Simulation summary

Formula & Space group & Case & Functional & Spin polarization near the Fermi level [%] & Maximum site-projected spin moment [Bohr magnetons] \\
\hline
Ag3 Pd12 Rh1 & P4/mmm, #123 & neutral Pd vacancy (site 2 of 5), supercell of 32 atoms & r2SCAN & -28.65 & 1.375 \\